A (100) slab of Ra$_{2}$CeOsO$_{6}$ (radium cerium osmium oxide) (space group Fm$\bar{3}$m) (on: cation) was studied in DFT (r2SCAN), where its energy of adsorption of OH at a metal or metalloid ion site equals -0.82 eV.